Simulation summary

Formula & System & Functional & Remark & Result \\
\hline
amorphous InGaZnO_x (In/Ga/Zn molar ratio 2/3/1) & O atom (bonded to 3 Ga; 2.86 Å from the defect) at an O vacancy holding one H (charge -1; as H on metal; the missing O was bonded to 1 In and 2 Ga; nearest metals Ga at 1.7 Å, In at 1.8 Å, Ga at 2.1 Å, Ga at 3.0 Å and Ga at 3.5 Å) & r2SCAN meta-GGA & such values missed their lab check; a learned potential made the glass; the structure isn't a minimum in HSE06; metals trap two of the electrons, and in HSE06 such forms are almost never as stable as charge +1; includes a lasting rearrangement of the glass & ¹⁷O quadrupole coupling constant (C_Q) 5.35 MHz; quadrupolar asymmetry 0.21 \\
amorphous InGaZnO_x (In/Ga/Zn molar ratio 3/2/1) & O atom (of a hydroxyl; neighbours In at 2.11 Å (which has 5 O), Ga at 2.15 Å (5 O), In at 2.33 Å (6 O); H at 0.982 Å; 0.98 Å from the defect) at interstitial H (charge -1; as a hydroxyl; nearest metals Ga at 2.4 Å, Ga at 2.5 Å, In at 2.6 Å, In at 2.9 Å and Ga at 3.3 Å) & LAK on r²SCAN geometries & such values missed their lab check; a learned potential made the glass; metals trap two of the electrons, and in HSE06 such forms are almost never as stable as charge +1 & ¹⁷O quadrupole coupling constant (C_Q) -6.07 MHz; quadrupolar asymmetry 0.54 \\
a-Ga$_{2}$O$_{3}$ & O atom (bonded to 3 Ga; 2.88 Å from the defect) at an O vacancy holding one H (charge +1; as H on metal; the missing O was bonded to 3 Ga; nearest metals Ga at 2.0 Å, Ga at 2.0 Å, Ga at 2.2 Å, Ga at 3.1 Å and Ga at 3.3 Å) & LAK on r²SCAN geometries & such values missed their lab check; a learned potential made the glass & ¹⁷O quadrupole coupling constant (C_Q) 4.38 MHz \\
amorphous InGaZnO_x (In/Ga/Zn molar ratio 1/1/2) & O atom (bonded to 3 In and 1 Zn; 3.14 Å from the defect) at interstitial H (charge -1; as H on metal; nearest metals Ga at 1.7 Å, Zn at 2.2 Å, In at 2.2 Å, Zn at 2.8 Å and In at 3.1 Å) & r2SCAN meta-GGA & such values missed their lab check; a learned potential made the glass; usually not the lowest form at this charge & ¹⁷O quadrupole coupling constant (C_Q) 0.85 MHz; quadrupolar asymmetry 0.32 \\